Within r2SCAN on HSE06 geometries, a nearest-neighbor Va_Al–Ga_Al pair in wurtzite AlN (charge 0, spin 3/2, about Cs symmetry, nucleus: Al with 4 N at 1.86 to 1.89 Å, 1.86 Å from the atom with the most spin, mean of 2 alike, the lower in isotropic coupling's size of 2 such) (remark: the isotropic part lacks core polarization) is found to have an isotropic component of the aluminum-27 hyperfine interaction of -8.12 MHz and a ²⁷Al anisotropic hyperfine constant b (A∥ = a + 2b) of 0.33 MHz.

Within optB88-vdW on rev-vdW-DF2 geometries, an ordered monolayer of the amine C8H19N (R-NH2 → RNH2*, R = octyl) on clean (001) surface of monoclinic ZrO2 (remark: not checked against measurements; the surface may rebuild to a lower form; a small difference, which magnifies errors; at one density or more, includes a rearrangement of the surface) is found to have a differential reaction energy per molecule from 2.48 to 3.73 molecules/nm² (negative = favorable) of -2.2 eV.

dissociative electron capture by gaseous Cr(C2H4)(CO)4 to form the Cr(CO)4⁻ anion and neutral C2H4 was studied in ωB97M-V//ωB97X-D3(BJ) (remark: not checked against measurements), where its Eth (thermochemical, 0 K) equals -0.18 eV.

Within transition-state theory on RPBE//r2SCAN+rVV10, the etch step (*O)3Si(OH) + HF(g) + HF(g) → (*O)3SiF + HF(g) + H2O(g) (HF replacing OH, with a second HF as the proton's relay) on non-crystalline SiO2 with free OH at an areal density of 1.4 nm⁻² (reaction site: Si, initial bonds to O: 1.62, 1.64, 1.64 and 1.66 Å, bond broken: 1.62 Å, cell area: 1.45 nm²) (remark: r2SCAN+rVV10 missed its lab check on barriers; one patch of a glass that a learned potential made; one site of one small amorphous model; other bonds change too; the surface is metastable, as it has a lower form) is found to have a base-10 logarithm of the first-order rate constant in s⁻¹ for reaction of the adsorbed reactant at 25 °C of -2.9, a base-10 logarithm of the first-order rate constant in s⁻¹ for reaction of the adsorbed reactant at 250 °C of 3.3 and a base-10 logarithm of the first-order rate constant in s⁻¹ for reaction of the adsorbed reactant at 600 °C of 6.5.

An O atom (bonded to 4 In; 3.25 Å from the defect) at an O vacancy holding two H (charge +2; as one H on metal and a hydroxyl; the missing O was bonded to 3 In; nearest metals In at 2.2 Å, In at 2.3 Å, In at 2.4 Å, In at 3.2 Å and In at 3.2 Å) in amorphous In2O3 (a-In2O3) was studied in HSE06 on r2SCAN geometries (remark: such values missed their lab check; a learned potential made the glass), where its C_Q(¹⁷O) equals -3.07 MHz.

Within binary-encounter-Bethe (BEB) theory on G0W0 levels//ωB97X-D3(BJ), gaseous W(O)Me2 (name: dimethyloxotungsten) (remark: not checked against measurements; a ground state's spin is unsure) is found to have a 10 eV total electron ionisation (EI) cross-section of 0.234 Å², a 12 eV total electron ionisation (EI) cross-section of 0.848 Å², a 15 eV total electron ionisation (EI) cross-section of 2.43 Å², a 20 eV total electron ionisation (EI) cross-section of 5.67 Å², a 30 eV total electron ionisation (EI) cross-section of 9.89 Å² and a 50 eV total electron ionisation (EI) cross-section of 13.1 Å².

A Ga atom (neighbours O at 1.82, 1.86 and 1.93 Å; nearest metal Zn at 2.57 Å; 1.89 Å from the defect) with the most spin in its sphere at an O vacancy holding one H (charge 0; as H on metal; the missing O was bonded to 1 Ga and 2 Zn; nearest metals Zn at 1.6 Å, Ga at 1.9 Å, Zn at 1.9 Å, Zn at 3.1 Å and Zn at 3.5 Å) in amorphous Ga-Zn oxide (Ga:Zn = 1:5) was studied in r2SCAN (remark: not checked against measurements; a learned potential made the glass; it may ionize in a larger cell; this method's Ga and In couplings were 30 to 70% too small in two measured radicals; the isotropic part lacks core polarization; this form is never the stable one in HSE06), where its a_iso for ⁶⁹Ga equals 2057 MHz, its smallest-magnitude principal component of the ⁶⁹Ga HFC tensor equals 1981 MHz, its ⁶⁹Ga HFC tensor principal value of intermediate magnitude equals 1985 MHz and its largest-magnitude ⁶⁹Ga A-tensor principal component equals 2206 MHz.

Within transition-state theory on HSE06-D3(BJ)//r2SCAN+rVV10 with a ωB97M-V cluster correction, the etch step (*N)2(*NH)Si(CH3) + HCl(g) → (*N)2(*NH)SiCl + CH4(g) (HCl replacing CH3) on β-phase Si3N4 (0001) surface functionalized with NH2 at 6.0 groups/nm² and NH at 6.0 groups/nm² (periodic slab with a lateral area of 1.50 nm²) (remark: r2SCAN+rVV10 missed its lab check on barriers; a higher saddle may lie on the way; a proton is already shared or passed in the adsorbed state; the saddle may be that of another motion; this method's largest rise lies between other states) is found to have a base-10 logarithm of the first-order rate constant in s⁻¹ for reaction of the adsorbed reactant at 25 °C of -19.0, a base-10 logarithm of the first-order rate constant in s⁻¹ for reaction of the adsorbed reactant at 250 °C of -4.7 and a base-10 logarithm of the first-order rate constant in s⁻¹ for reaction of the adsorbed reactant at 600 °C of 3.0.